Calculated properties

When O8 P2 Zn3 in Fdd2 is calculated with r²SCAN, the density is 3.92 g/cm³, the energy above competing phases is 9 meV/atom and the cohesive energy is 4.73 eV/atom. Experimentally, O8 P2 Zn3 (monoclinic) has a density of 4 g/cm³ (288 K). We ran r²SCAN on Co4 Ir5 Ni1 in P2/m and found that its density is 16.29 g/cm³, its cohesive energy is 5.86 eV/atom and its states at Fermi level is 0.953 per eV per atom. When Gd1 Hf1 Li1 O4 in P4_122 is calculated with r²SCAN, the density is 6.68 g/cm³, the energy above competing phases is 158 meV/atom and the cohesive energy is 6.62 eV/atom. We ran r²SCAN on V5Ru2Pt3 in P4/mmm and found that its density is 12.30 g/cm³, its energy above competing phases is 103 meV/atom, its cohesive energy is 5.73 eV/atom and its states at Fermi level is 0.78 per eV per atom. When Co4 Sn5 in C2/m is calculated with r²SCAN, the density is 6.21 g/cm³, the energy above competing phases is 63 meV/atom and the states at Fermi level is 0.35 per eV per atom. When B2 O20 Os14 Ta4 Th11 in P4/mmm is calculated with r²SCAN, the density is 13.81 g/cm³, the energy above competing phases is 36 meV/atom, the cohesive energy is 8.05 eV/atom and the states at Fermi level is 0.33 per eV per atom. When Cr2 Ir3 Ti1 in C2/m is calculated with r²SCAN, the density is 14.34 g/cm³, the energy above competing phases is 21 meV/atom, the cohesive energy is 6.01 eV/atom and the states at Fermi level is 0.69 per eV per atom. We ran r²SCAN+rVV10 on F1 Mn1 Se3 V1 in P1 and found that its density is 4.95 g/cm³, its energy above competing phases is 61 meV/atom, its cohesive energy is 4.20 eV/atom and its states at Fermi level is 0.21 per eV per atom. When B1 Hf2 Li1 O6 in Pc is calculated with r²SCAN, the density is 7.76 g/cm³ and the cohesive energy is 6.97 eV/atom. When SrSn6 in R-3m is calculated with r²SCAN+rVV10, the density is 5.58 g/cm³, the energy above competing phases is 33 meV/atom, the cohesive energy is 3.48 eV/atom and the states at Fermi level is 0.07 per eV per atom. When O6 Ru2 Zr1 in P6_3/mcm is calculated with r²SCAN, the density is 6.30 g/cm³, the energy above competing phases is 159 meV/atom and the cohesive energy is 5.81 eV/atom. When Ir1 O6 Rb2 Th1 in Fm-3m is calculated with r²SCAN, the density is 7.52 g/cm³, the energy above competing phases is 29 meV/atom and the cohesive energy is 5.27 eV/atom.